Computed values

r2SCAN predicts that tetragonal P4SiSnZn2 (I-4) (anion: P) has a hydrolysis energy (forming PH3) of -1.32 eV per H₂O.
r2SCAN+rVV10 predicts that La4Pd3Sn (Pmm2) has a surface energy γ of the lowest-energy face in its most stable termination of 0.97 J m⁻².
r2SCAN predicts that S at an interstitial site in monoclinic B2Ni5 (C2/c) (remark: with one B atom pushed out of its site) has a V(host + one S atom) − V(host) of 14.1 Å3.
r2SCAN predicts that V5Ge3B (P63/mcm) (no spin) has an E_f of -0.50 eV/atom.
r2SCAN predicts that a (1 0 0)-oriented surface of tetragonal Hf2Si4Ti3 (P41212) has a surface formation energy of 2.32 J m⁻².
When Ag2ZnGeS4 (phase not stated) is measured, the band gap is 2.5 eV (powder). When Ag2ZnGeS4 (tetragonal, I-42m) is measured, the band gap is 2.5 eV. QSGW with the vertex predicts that kesterite Ag2ZnGeS4 (I-4) has a QP energy gap at the vertex-corrected QSGW level of 2.51 eV and an E_g^dir (QSGW + vertex) of 2.51 eV.
r2SCAN gives orthorhombic CSnZr3 (Cmcm) a B_0 of 133 GPa.
r2SCAN gives orthorhombic AsNiTi (Pnma) a magnetic moment per atom of 0.00 Bohr magnetons per atom.
As measured, CoSi2 (Fm-3m) has a work function of 4.4 eV (approximate mid-value of reported values). PBEsol gives the (111) surface of fluorite-type CoSi2 (Fm-3m) (no spin) an E_vac − E_F of 5.14 eV.
In experiments on GeS2 (phase not stated), the formation enthalpy is -125.4 kJ/mol (298 K). r2SCAN gives tetragonal GeS2 (I-42d) an E_f of -0.40 eV/atom.
r2SCAN predicts that orthorhombic La3Pt4Zn7 (Immm) has a shear modulus G of 24 GPa and a modulus of elasticity of 65 GPa.
an optimally tuned hybrid (PBE-based) predicts that In2HfF6 (P-3m1) has an optimally tuned α_SR of 44.0 % and a spatial spread of the Wannier orbital on which the hybrid functional is tuned of 3.67 Å².
r2SCAN predicts that a (1 3 0)-oriented surface of orthorhombic GaN2Ti4 (Cmcm) has an E_vac − E_F of 3.83 eV.
r2SCAN gives tetragonal CoInRu6 (P4/mmm) a calculated density of 11.54 g cm⁻³, an energy relative to competing phases of 274 meV atom⁻¹, a cohesive energy per atom of 5.38 eV/atom and an electronic DOS g(E_F) of 1.14 per eV per atom.
r2SCAN+rVV10 predicts that orthorhombic Ba2BiFeSe5 (Pnma) has a maximum local magnetic moment of 3.49 Bohr magnetons, a J_s of 0.00 T and an energetic preference for ferromagnetism over the lowest-lying alternative ordering of -28 meV per magnetic atom.
r2SCAN+rVV10 gives orthorhombic PtScSi (Pnma) an atomic volume of 16.4 Å3/atom.
In the lab, Br2Pb (Pnma) shows a density of 6.69 g/cm³ (orthorhombic, 298 K) and a cohesive energy of 2.4 eV per atom. r2SCAN+rVV10 predicts that cotunnite-type Br2Pb (Pnma) has a calculated density of 6.71 g cm⁻³, an energy relative to competing phases of -392 meV atom⁻¹ and a cohesive energy per atom of 3.06 eV/atom.
r2SCAN gives Li2Tb2Ni15 (R-3m) (remark: 4f moments left out) a maximum local magnetic moment of 0.54 Bohr magnetons, a J_s of 0.32 T, an absolute spin polarisation at the Fermi level of 62 % and an energetic preference for ferromagnetism over the lowest-lying alternative ordering of 27 meV per magnetic atom.
PBEsol predicts that monoclinic Al2Mo3Si4 (C2) has a magnetic moment per atom of 0.00 Bohr magnetons per atom.
PBEsol predicts that an isolated Co impurity in orthorhombic Nb2Ti (Cmcm) has a ΔH_sol(Co) of -0.65 eV, a cobalt solution energy E_sol at saturation of 0.24 eV and a relaxation volume of the Co solute of -8.0 Å3.
r2SCAN gives trigonal Al36CP36 (P3m1) (no spin) an atomic volume of 15.9 Å3/atom.
r2SCAN+rVV10 gives tetragonal AgBaInSn2 (I-4m2) an E_f of -0.45 eV/atom.
r2SCAN+rVV10 gives In6Se7 (P21/m) a calculated density of 6.15 g cm⁻³, an energy relative to competing phases of 17 meV atom⁻¹ and a cohesive energy per atom of 3.31 eV/atom.
the study of doping limits (r2SCAN, against HSE06's band edges) gives tetragonal Ag2HgS4Sn (I-42m) an n-type dopability limit below the conduction-band minimum (CBM) of -0.121 eV and a p-type doping limit relative to the valence band maximum of 0.32 eV.